- 4H-SiC, (O_{i}–Si_{C}) defect complex, 4H polytype, 0 charge state, C site with 4 Si neighbors at 1.89 Å: r2SCAN (remark: such values missed their lab check; the frozen core may make Si's shifts 10 to 20% too large) initial-state Si 2p binding-energy shift from the perfect crystal (one atom 3.3 Å from the defect's centre) 0.11 eV, initial-state Si 2p binding-energy shift from the perfect crystal (one atom 4.3 Å from the defect's centre) -0.26 eV